Calculated properties

1. Sc5P4S (I4/m): DFT (r2SCAN) R at λ = 450 nm 38 %, R at λ = 550 nm 38 %, R at λ = 633 nm 36 %, R at λ = 650 nm 36 %
2. ScCo2B4 (Immm): DFT (r2SCAN) R at λ = 450 nm 48 %, R at λ = 550 nm 52 %, R at λ = 633 nm 51 %, R at λ = 650 nm 51 %
3. Ba3Cu4Ga2 (C2/m): DFT (r2SCAN) R at λ = 450 nm 50 %, R at λ = 550 nm 57 %, R at λ = 633 nm 57 %, R at λ = 650 nm 58 %
4. Ag3Au4Al2 (C2/m): DFT (r2SCAN) R at λ = 450 nm 61 %, R at λ = 550 nm 72 %, R at λ = 633 nm 77 %, R at λ = 650 nm 78 %
5. Sn2BiTe (I41/amd): r2SCAN+rVV10 R at λ = 450 nm 82 %, R at λ = 550 nm 79 %, R at λ = 633 nm 79 %, R at λ = 650 nm 78 %
6. Y2Mg3Zn2 (C2/m): DFT (r2SCAN) R at λ = 450 nm 56 %, R at λ = 550 nm 57 %, R at λ = 633 nm 62 %, R at λ = 650 nm 63 %
7. Y5NbN6 (C2/m): DFT (r2SCAN) R at λ = 450 nm 23 %, R at λ = 550 nm 11 %, R at λ = 633 nm 15 %, R at λ = 650 nm 16 %
8. LaMnFeC2 (I-4m2): DFT (r2SCAN) R at λ = 450 nm 42 %, R at λ = 550 nm 48 %, R at λ = 633 nm 55 %, R at λ = 650 nm 55 %
9. Sc2Cu2Sb (P4/mbm): DFT (r2SCAN) R at λ = 450 nm 49 %, R at λ = 550 nm 50 %, R at λ = 633 nm 55 %, R at λ = 650 nm 55 %
10. Sc3RuRh2Ga3 (P-62m): DFT (r2SCAN) R at λ = 450 nm 48 %, R at λ = 550 nm 45 %, R at λ = 633 nm 44 %, R at λ = 650 nm 44 %
11. Ba3Au2Sn2 (C2/m): DFT (r2SCAN) R at λ = 450 nm 38 %, R at λ = 550 nm 43 %, R at λ = 633 nm 43 %, R at λ = 650 nm 43 %
12. MgPdCu (Cm): DFT (r2SCAN) R at λ = 450 nm 55 %, R at λ = 550 nm 62 %, R at λ = 633 nm 66 %, R at λ = 650 nm 67 %
13. Sr3Ni4Ga2 (C2/m): DFT (r2SCAN) R at λ = 450 nm 51 %, R at λ = 550 nm 52 %, R at λ = 633 nm 54 %, R at λ = 650 nm 55 %
14. MnNi8 (I4/mmm): DFT (r2SCAN) R at λ = 450 nm 63 %, R at λ = 550 nm 66 %, R at λ = 633 nm 62 %, R at λ = 650 nm 62 %
15. Ni5B3 (I4/mcm): DFT (r2SCAN) R at λ = 450 nm 55 %, R at λ = 550 nm 57 %, R at λ = 633 nm 66 %, R at λ = 650 nm 66 %
16. TiCrRhZn (F-43m): DFT (r2SCAN) R at λ = 450 nm 48 %, R at λ = 550 nm 49 %, R at λ = 633 nm 56 %, R at λ = 650 nm 57 %
17. PdPt4 (Immm): DFT (r2SCAN) R at λ = 450 nm 71 %, R at λ = 550 nm 77 %, R at λ = 633 nm 79 %, R at λ = 650 nm 79 %
18. YbPtGe (Pnma): DFT (r2SCAN) R at λ = 450 nm 39 %, R at λ = 550 nm 46 %, R at λ = 633 nm 47 %, R at λ = 650 nm 48 %
19. Nb2NiIr5 (Amm2): DFT (r2SCAN) R at λ = 450 nm 61 %, R at λ = 550 nm 57 %, R at λ = 633 nm 56 %, R at λ = 650 nm 56 %
20. Ru2ZrGa (P4/mmm): DFT (r2SCAN) R at λ = 450 nm 48 %, R at λ = 550 nm 47 %, R at λ = 633 nm 41 %, R at λ = 650 nm 40 %
21. NiPtTe3 (R-3m): r2SCAN+rVV10 R at λ = 450 nm 54 %, R at λ = 550 nm 58 %, R at λ = 633 nm 59 %, R at λ = 650 nm 59 %
22. Hf2Pt9Zn (P4/mmm): DFT (r2SCAN) R at λ = 450 nm 60 %, R at λ = 550 nm 61 %, R at λ = 633 nm 60 %, R at λ = 650 nm 59 %
23. CaY2Zn9 (R-3m): DFT (r2SCAN) R at λ = 450 nm 47 %, R at λ = 550 nm 47 %, R at λ = 633 nm 67 %, R at λ = 650 nm 68 %
24. IrPd2Ga8 (C2/m): DFT (r2SCAN) R at λ = 450 nm 55 %, R at λ = 550 nm 58 %, R at λ = 633 nm 61 %, R at λ = 650 nm 62 %